DFT results

monoclinic VWN (P2/m, no. 10)
functional: mBEEF
density of states within about 0.2 eV of the Fermi level: 0.507 states/eV per atom

tetragonal W2ZrHfGe2 (I4mm, no. 107)
functional: optB88-vdW
density of states within about 0.2 eV of the Fermi level: 0.481 states/eV per atom

Ru2NiAl3 (P-3m1), at 7.5 GPa
functional: WC
density of states within about 0.2 eV of the Fermi level: 0.227 states/eV per atom

orthorhombic Sc4As3Se (Cmmm, no. 65)
functional: PBEsol
density of states within about 0.2 eV of the Fermi level: 0.239 states/eV per atom
shear modulus (Hill average): 60.40 GPa
Young's modulus (Hill average): 148.8 GPa
Poisson's ratio (Hill average): 0.232
longitudinal speed of sound in a polycrystal: 5.838 km/s
transverse speed of sound in a polycrystal: 3.449 km/s

Hf2V2CN3 (Cmmm)
functional: HISS
density of states within about 0.2 eV of the Fermi level: 0.126 states/eV per atom

In4GaAsSb4 (R3m)
functional: r2SCAN
density of states within about 0.2 eV of the Fermi level: 0.036 states/eV per atom

AlB2-type TaB2 (P6/mmm), -2% uniaxial strain along [11-20]
functional: r2SCAN
density of states within about 0.2 eV of the Fermi level: 0.330 states/eV per atom
mean Fermi velocity: 8.981 10⁵ m/s
energy relative to the unstrained cell: 6.527 meV/atom
uniaxial stress, positive in tension: -11.98 GPa

D022-Al3Mg
functional: PBEsol
density of states within about 0.2 eV of the Fermi level: 0.388 states/eV per atom
mean Fermi velocity: 12.11 10⁵ m/s

Z-phase CrNbN
functional: OFR2
density of states within about 0.2 eV of the Fermi level: 0.379 states/eV per atom

rhombohedral GaCuAuLa (R3m, no. 160)
functional: PBEsol
density of states within about 0.2 eV of the Fermi level: 0.677 states/eV per atom
mean Fermi velocity: 3.896 10⁵ m/s
shear modulus (Hill average): 26.63 GPa
Young's modulus (Hill average): 72.47 GPa
elastic constant C11: 137.5 GPa
elastic constant C12: 71.47 GPa

Hf3Si2 (P4/mbm), -3% biaxial strain in the (110) plane, other dimensions held
functional: r2SCAN
density of states within about 0.2 eV of the Fermi level: 0.628 states/eV per atom
energy relative to the unstrained cell: 37.50 meV/atom
mean in-plane stress, positive in tension: -11.89 GPa

tetragonal ScTiCu4SiAl (P4/mmm, no. 123)
functional: rMS-RPBEl
density of states within about 0.2 eV of the Fermi level: 0.335 states/eV per atom

tetragonal InMoHf2 (P4/mmm, no. 123), at a pressure of 4 GPa
functional: WC
density of states within about 0.2 eV of the Fermi level: 0.552 states/eV per atom
mean Fermi velocity: 4.373 10⁵ m/s

orthorhombic Ag2PdTi (Pmmn, no. 59)
functional: PBEsol
density of states within about 0.2 eV of the Fermi level: 0.649 states/eV per atom
shear modulus (Hill average): 50.41 GPa
Young's modulus (Hill average): 136.1 GPa
Poisson's ratio (Hill average): 0.350
longitudinal speed of sound in a polycrystal: 4.726 km/s
transverse speed of sound in a polycrystal: 2.270 km/s

cubic Ag2ScY (Fm-3m, no. 225)
functional: LDA
density of states within about 0.2 eV of the Fermi level: 0.764 states/eV per atom
mean Fermi velocity: 4.180 10⁵ m/s

WMoRu (P4/nmm)
functional: MS-B86bl
density of states within about 0.2 eV of the Fermi level: 0.698 states/eV per atom

tetragonal Rh2MoTi3 (P4/mmm, no. 123)
functional: HSE06
density of states within about 0.2 eV of the Fermi level: 0.464 states/eV per atom

tetragonal Mo5Ti2Nb (I4/mmm, no. 139), in the NbW2Mo5 lattice
functional: MS-PBEl
density of states within about 0.2 eV of the Fermi level: 1.063 states/eV per atom

B2 VFe, (001) in-plane biaxial strain of -2%
functional: LDA
density of states within about 0.2 eV of the Fermi level: 1.540 states/eV per atom
mean Fermi velocity: 2.559 10⁵ m/s
spin polarisation near the Fermi level: 42.85 %
largest spin moment on one atom: 0.611 μB
mean in-plane stress, positive in tension: -2.314 GPa
experimental value: unstrained VFe (Pm-3m): ordered moment 0.9 μB (for Fe, ordered alloy, sublattice average, slight atomic disorder, neutron diffraction)

rhombohedral In5NAs4 (R3m, no. 160)
functional: BEEF-vdW
density of states within about 0.2 eV of the Fermi level: 0.104 states/eV per atom

Au2CdSnTe4 (I-42m)
functional: optB88-vdW
density of states within about 0.2 eV of the Fermi level: 0.135 states/eV per atom

tetragonal Ga2Hf6C (P4/mmm, no. 123)
functional: LDA
density of states within about 0.2 eV of the Fermi level: 0.774 states/eV per atom

In4C3 (R-3m)
functional: r2SCAN
density of states within about 0.2 eV of the Fermi level: 0.025 states/eV per atom

monoclinic molybdenum diarsenide (C2/m, no. 12), (001) in-plane biaxial strain of -0.8%
functional: r2SCAN
density of states within about 0.2 eV of the Fermi level: 0.302 states/eV per atom
energy relative to the unstrained cell: 1.926 meV/atom
mean in-plane stress, positive in tension: -2.452 GPa